{"formula": "ordered Sn₀.₅Ge₀.₂₅Si₀.₂₅", "sg": "Ama2, #40", "case": "neutral Ge interstitial (Geᵢ), 32-atom supercell, referenced to the pure elements", "xc": "r2SCAN+SOC", "remark": "doubtful: it includes the strain energy of another functional's geometry", "defect formation energy [eV]": 2.09}
{"formula": "strontium zirconium nitride SrZrN₂", "sg": "R3̄m, #166", "case": "neutral Zr-on-Sr antisite (Zr(Sr)), 52-atom supercell, referenced to the pure elements", "xc": "r2SCAN meta-GGA", "remark": "doubtful", "defect formation energy [eV]": -1.10}